Calculations on a neutral niobium vacancy in rhombohedral C2NbZr (space group R-3m, rhombohedral) (28-atom host supercell) with PBEsol yield a density of states within about 0.4 eV of the Fermi level of 0.280 states/eV per atom.
Calculations on hexagonal LaPbSiZn3 (space group P6_3/mmc, hexagonal) with PBE (remark: doubtful) yield a density of states within about 0.4 eV of the Fermi level of 0.425 states/eV per atom.
With r2SCAN, we obtain for the neutral nitrogen interstitial in palladium (Pd) (27-atom host supercell) (remark: doubtful) a density of states within about 0.4 eV of the Fermi level of 1.282 states/eV per atom.
Calculations on a freestanding sheet of C2Pb3Si with LDA yield a density of states within about 0.4 eV of the Fermi level of 0.288 states/eV per atom.
Calculations on A15 triniobium germanide with r2SCAN (remark: doubtful) yield a density of states within about 0.4 eV of the Fermi level of 0.993 states/eV per atom.
Calculations on hexagonal C6Ta3V2W (space group P-6, hexagonal) with r2SCAN yield a density of states within about 0.4 eV of the Fermi level of 0.434 states/eV per atom.
With r2SCAN, we obtain for a neutral Sb vacancy in SrCuSb (space group P63/mmc) (24-atom cell) (remark: doubtful) a density of states within about 0.4 eV of the Fermi level of 0.199 states/eV per atom.
With PBEsol, we obtain for substitutional indium on the lead site in hexagonal Ge3Pb (space group P6_3mc, hexagonal) (1-in-8 replacement) (remark: doubtful) a density of states within about 0.4 eV of the Fermi level of 0.171 states/eV per atom.
Calculations on substitutional chromium on the molybdenum site in cubic HfMo4Zr (space group F-43m, cubic) (x_Cr = 25%) with PBE yield a density of states within about 0.4 eV of the Fermi level of 0.693 states/eV per atom.
Calculations on a neutral carbon vacancy (site 2 of 2) in trigonal CSi2 (space group P3m1, trigonal) (24-atom host supercell) with LDA yield a density of states within about 0.4 eV of the Fermi level of 0.300 states/eV per atom.
With PBEsol, we obtain for fluorite-type cobalt disilicide a density of states within about 0.4 eV of the Fermi level of 0.326 states/eV per atom.
With PW91, we obtain for rhombohedral PdZn (space group R-3m, rhombohedral) a density of states within about 0.4 eV of the Fermi level of 0.384 states/eV per atom.